Computed values

Formula  System  Theory  Remark  Result
a-In-Ga-O (cation ratio In:Ga = 1:1)  O atom (bonded to 2 In and 1 Ga; to 1 In and 2 Ga without the defect; 2.09 Å from the defect) at interstitial H (charge -1; as a hydroxyl; nearest metals Ga at 2.4 Å, In at 2.6 Å, In at 2.7 Å, Ga at 2.8 Å and Ga at 2.9 Å)  LAK on r2SCAN geometries  such values missed their lab check; a learned potential made the glass; the structure isn't a minimum in HSE06; metals trap two of the electrons, and in HSE06 such forms are almost never as stable as charge +1; includes a lasting rearrangement of the glass  electric quadrupole coupling constant C_Q of the O-17 nucleus 5.27 MHz
a-In-Zn-O (cation ratio In:Zn = 2:1)  O atom (bonded to 2 In and 1 Zn; to 2 In and 2 Zn without the defect; 2.41 Å from the defect) at an O vacancy (charge +2; the missing O was bonded to 3 In and 1 Zn; nearest metals In at 2.1 Å, In at 2.2 Å, Zn at 2.3 Å, In at 2.7 Å and Zn at 3.2 Å)  DFT-r2SCAN  such values missed their lab check; a learned potential made the glass; includes a lasting rearrangement of the glass  electric quadrupole coupling constant C_Q of the O-17 nucleus 6.36 MHz; EFG tensor asymmetry 0.47
a-In-Zn-O (cation ratio In:Zn = 1:1)  O atom (bonded to 3 In; 2.98 Å from the defect) at an O vacancy holding one H (charge -1; as H on metal; the missing O was bonded to 4 In; nearest metals In at 1.9 Å, In at 2.1 Å, In at 2.3 Å, In at 2.6 Å and Zn at 3.1 Å)  DFT-r2SCAN  such values missed their lab check; a learned potential made the glass; it may ionize in a larger cell; metals trap two of the electrons, and in HSE06 such forms are almost never as stable as charge +1  electric quadrupole coupling constant C_Q of the O-17 nucleus -3.53 MHz; EFG tensor asymmetry 0.69
amorphous indium gallium zinc oxide with an atomic ratio of In:Ga:Zn = 1:3:6  O atom (neighbours Zn at 1.91 Å (which has 3 O), Zn at 2.00 Å (5 O), Zn at 2.01 Å (3 O), Zn at 2.14 Å (4 O); 2.72 Å from the defect) at an O vacancy holding two H (charge 0; as two H on metals; the missing O was bonded to 1 In, 1 Ga and 2 Zn; nearest metals Ga at 1.8 Å, Zn at 1.8 Å, Zn at 2.5 Å, In at 2.9 Å and Zn at 3.5 Å)  DFT-r2SCAN  such values missed their lab check; a learned potential made the glass; includes a lasting rearrangement of the glass  electric quadrupole coupling constant C_Q of the O-17 nucleus -2.96 MHz; EFG tensor asymmetry 0.37
amorphous indium gallium zinc oxide with an atomic ratio of In:Ga:Zn = 3:1:2  O atom (bonded to 1 In and 3 Zn at 1.94 to 2.13 Å), melt-quench model no. 4, without defects  DFT-r2SCAN  such values missed their lab check; a learned potential made the glass  electric quadrupole coupling constant C_Q of the O-17 nucleus -1.83 MHz; EFG tensor asymmetry 0.18
a-In-Zn-O (cation ratio In:Zn = 1:2)  O atom (bonded to 2 In and 2 Zn at 1.89 to 2.30 Å), melt-quench model no. 2, without defects  r2SCAN with semicore states  such values missed their lab check; a learned potential made the glass  electric quadrupole coupling constant C_Q of the O-17 nucleus -2.02 MHz
a-InGaZnO4 at a low density of 4.75 g/cm³  O atom (bonded to 1 In and 2 Zn; 3.65 Å from the defect) at interstitial H (charge -1; as H on metal; nearest metals In at 1.8 Å, Ga at 2.8 Å, In at 3.1 Å, In at 3.1 Å and Zn at 3.2 Å)  HSE06 on r2SCAN geometries  such values missed their lab check; a learned potential made the glass; usually not the lowest form at this charge  electric quadrupole coupling constant C_Q of the O-17 nucleus 5.79 MHz
a-In-Ga-O (cation ratio In:Ga = 3:1)  O atom (bonded to 3 In and 1 Ga; 3.18 Å from the defect) at an O vacancy (charge 0; the missing O was bonded to 3 In and 1 Ga; nearest metals Ga at 1.6 Å, In at 1.9 Å, In at 2.4 Å, In at 2.5 Å and In at 3.7 Å)  LAK on r2SCAN geometries  such values missed their lab check; a learned potential made the glass; the sign means little, as η is near 1  electric quadrupole coupling constant C_Q of the O-17 nucleus 2.54 MHz
amorphous indium gallium zinc oxide with an atomic ratio of In:Ga:Zn = 1:1:2  O atom (bonded to 3 In; 2.88 Å from the defect) at interstitial H (charge -1; as H on metal; nearest metals Zn at 1.7 Å, In at 1.9 Å, Zn at 3.2 Å, Ga at 3.3 Å and Ga at 3.3 Å)  DFT-r2SCAN  such values missed their lab check; a learned potential made the glass; usually not the lowest form at this charge  electric quadrupole coupling constant C_Q of the O-17 nucleus 6.12 MHz; EFG tensor asymmetry 0.19
amorphous In-Ga-Zn oxide (In:Ga:Zn = 2:2:1)  O atom (bonded to 3 In at 2.07 to 2.10 Å), defect-free, quenched sample 4  HSE06 on r2SCAN geometries  such values missed their lab check; a learned potential made the glass  electric quadrupole coupling constant C_Q of the O-17 nucleus 3.63 MHz
amorphous In-Ga-Zn oxide (In:Ga:Zn = 5:1:3)  O atom (bonded to 1 Ga and 3 Zn at 1.88 to 2.04 Å), defect-free, quenched sample 2  HSE06 on r2SCAN geometries  such values missed their lab check; a learned potential made the glass  electric quadrupole coupling constant C_Q of the O-17 nucleus -1.67 MHz
a-In-Zn-O (cation ratio In:Zn = 1:3)  O atom (bonded to 3 Zn; to 4 Zn without the defect; 3.09 Å from the defect) at an O vacancy (charge +2; the missing O was bonded to 4 Zn; nearest metals Zn at 2.4 Å, Zn at 2.5 Å, Zn at 2.6 Å, Zn at 2.6 Å and Zn at 3.3 Å)  DFT-r2SCAN  such values missed their lab check; a learned potential made the glass; includes a lasting rearrangement of the glass  electric quadrupole coupling constant C_Q of the O-17 nucleus 1.81 MHz; EFG tensor asymmetry 0.87